DFT results

We ran r²SCAN+rVV10 on C$_{2}$H$_{4}$N$_{4}$O in P2$_{1}$/c, #14 and found that its mean Bader basin volume (C) is 6.5 Å³, its mean Bader basin volume (H) is 4.3 Å³, its mean Bader basin volume (O) is 17.1 Å³ and its mean Bader basin volume (N) is 13.8 Å³.
We ran r²SCAN+U+rVV10 on Cl6 Fe1 Zr1 in C2/c, #15 and found that its electron mass (along a) is 6.4 m_e and its electron mass (along b) is 8.6 m_e.
We ran r2SCAN on La12 Mg3 Sc1 in P4/mmm, #123 and found that its net magnetic moment is 0.00 μB per atom.
We ran r²SCAN shifted to the HSE06 gap on Rb3Rh2IrSe6 in C2/m and found that its refractive index at long wavelengths is 3.02, its electronic permittivity is 9.10, its refractive index at 589 nm is 3.97, its birefringence at long wavelengths is 0.626, its birefringence at 589 nm is 1.321 and its onset of direct absorption at 1 per μm is 1.95 eV.
We ran r2SCAN on Mg1 Mo1 Ru2 in P4/mmm, #123 and found that its formation energy is -0.07 eV per atom.
When C2 S1 Sc4 Sn1 in P-6m2, #187 is calculated with r2SCAN, the interband ε2 (0.5 eV) is 1.1, the interband ε2 (0.75 eV) is 1.4, the interband ε2 (1 eV) is 3.6, the interband ε2 (1.25 eV) is 11, the interband ε2 (1.5 eV) is 16 and the interband ε2 (2 eV) is 14.
We ran r2SCAN on CaSn(PO4)2 in P-3 and found that its volume is 12.2 Å³ per atom.
We ran r2SCAN on Al3 Ge2 Zn1 Zr3 in P-62m, #189 and found that its unscreened plasma energy of free electrons is 2.73 eV, its least unscreened plasma energy over polarisations is 2.27 eV, its lowest plasmon is 16.92 eV, its sunlight absorbed by an opaque piece is 46 %, its daylight through a 10 nm film is 17 % and its width of hyperbolic range is 0.00 eV.
We ran r2SCAN on Al1 Cu5 Pt6 in Cmmm, #65 and found that its bulk modulus is 215 GPa.
We ran r2SCAN on Ta3 W1 in Immm, #71 and found that its nearest neighbours (Ta–W) is 2.76 Å.
We ran r²SCAN shifted to the HSE06 gap on Ca1 Cu1 O2 in Cmmm, #65 and found that its onset of direct absorption at 1 per μm is 3.47 eV, its calculated onset above band gap is 0.59 eV, its onset of direct absorption at 10 per μm is 3.51 eV, its direct absorption at 589 nm is 0.00 per μm and its efficiency of an ideal solar cell 0.5 μm thick by direct absorption is 1.2 %.
When Ba2IrN in I-42d is calculated with r²SCAN+rVV10, the calculated band gap is 0.00 eV.
We ran r²SCAN+U+rVV10 on Cl6 Ru1 Ti1 in P31m, #157 and found that its formation energy is -1.33 eV per atom.
We ran r2SCAN on Al2 Pd1 Yb1 in Cmcm, #63 and found that its interband ε2 (3 eV) is 14 and its interband ε2 (5 eV) is 4.7.
When Ag1 Br6 Cd1 Na2 in P1, #1 is calculated with r²SCAN+rVV10, the electron density of states mass is 8.1 m_e, the effective density of conduction states at 300 K is 5.8e+20 per cm³, the distance to the next conduction band of its spin is 2.72 eV, the hole mass is 6.2 m_e, the hole density of states mass is 8.0 m_e and the effective density of valence states at 300 K is 5.7e+20 per cm³.
When Ba3 N3 Os1 in P6$_{3}$/m, #176 is calculated with r2SCAN, the density is 6.58 g/cm³.
We ran r2SCAN on Ga16 Pd7 Zr6 in Fm-3m, #225 and found that its field gradient Vzz (Zr) is 4.18 ×10²¹ V/m², its field gradient's asymmetry (Zr) is 0.00, its quadrupole coupling size (Zr) is 17.8 MHz and its highest NQR line (Zr) is 5.33 MHz.
We ran r²SCAN+rVV10 on Am2 Bi1 in I4/mmm, #139 and found that its states at the Fermi level is 0.55 per eV per atom.
We ran r2SCAN on Cu1 Hf6 Sb2 in P-62m, #189 and found that its quadrupole coupling size (Sb) is 11.4 MHz and its highest NQR line (Sb) is 3.41 MHz.
We ran r²SCAN+rVV10 shifted to the HSE06 gap on Ba1 Ge1 S3 in P2$_{1}$/c, #14 and found that its refractive index at 589 nm (at 41° from c) is 2.41, its refractive index at 589 nm (at 32° from a) is 2.56 and its refractive index at 589 nm (along b) is 2.60.
We ran r2SCAN on Pt1 Zn5 Zr6 in Immm, #71 and found that its volume is 18.4 Å³ per atom.
We ran r2SCAN on Hf1 Sc2 Zr4 in R3m, #160 and found that its net magnetic moment is 0.04 μB per atom.
When Na2 Te4 Tm1 Y1 in P2/m, #10 is calculated with r²SCAN+rVV10, the formation energy is -1.56 eV per atom.
When C1 In1 Ni1 Rh2 in P4/mmm, #123 is calculated with r2SCAN, the bulk modulus is 223 GPa.
When CrRhO4 in Cmmm is calculated with HSE06, the calculated band gap is 0.00 eV.
When Fe3 Mn1 Nb2 in R-3m, #166 is calculated with r2SCAN, the elastic constant (C11) is 306 GPa, the elastic constant (C12) is 105 GPa, the elastic constant (C13) is 84.3 GPa, the elastic constant (C33) is 293 GPa, the elastic constant (C44) is 80.8 GPa and the elastic constant (C14) is 9.5 GPa.
When Na3Bi2USe6 in C2/m is calculated with r²SCAN+rVV10 shifted to the HSE06 gap, the refractive index at long wavelengths is 2.84, the electronic permittivity is 8.05, the refractive index at 589 nm is 2.88, the birefringence at long wavelengths is 0.309, the birefringence at 589 nm is 0.186 and the onset of direct absorption at 1 per μm is 1.55 eV.
We ran r²SCAN+rVV10 on Na2 Pm1 Pu1 Te4 in P2/m, #10 and found that its volume is 32.5 Å³ per atom.
We ran r²SCAN+rVV10 on Cd1 Mg2 Se2 Te1 in Cmc2$_{1}$, #36 and found that its mean Bader basin volume (Mg) is 7.0 Å³, its mean Bader basin volume (Cd) is 22.7 Å³, its mean Bader basin volume (Te) is 49.3 Å³ and its mean Bader basin volume (Se) is 43.6 Å³.
When BaMg2AgGe in I4mm is calculated with r2SCAN, the plasma frequency is 3.95 eV, the rms Fermi velocity is 6.12 ×10⁵ m/s, the resistivity times mean free path is 19.8 ×10⁻¹⁶ Ω m², the lowest plasma frequency is 3.75 eV, the highest plasma frequency is 4.32 eV and the resistivity times mean free path along best axis is 19.7 ×10⁻¹⁶ Ω m².
We ran r2SCAN on B2 Co1 Mn1 in Amm2, #38 and found that its elastic constant (C44) is 168 GPa, its elastic constant (C55) is 178 GPa and its elastic constant (C66) is 175 GPa.
When NdEr3S6 in P21/m is calculated with r2SCAN, the electron density of states mass is 0.80 m_e, the effective density of conduction states at 300 K is 1.8e+19 per cm³, the distance to the next conduction band is 0.62 eV, the hole mass is 0.73 m_e, the hole density of states mass is 0.98 m_e and the effective density of valence states at 300 K is 2.4e+19 per cm³.